[GGA-PBE] Hf3S5Te, 2D slab, strained +6% along both in-plane axes: calculated min. direct gap = 1.675 eV